1. an O vacancy in amorphous InGaZnO4 of low density (4.75 g/cm³), 168-atom sample no. 8, Fermi level at the conduction band minimum, against ½O2: DD-PBE0 (remark: a learned potential made the glass; not checked against measurements) formation energy at the most stable site in charge state 0 2.58 eV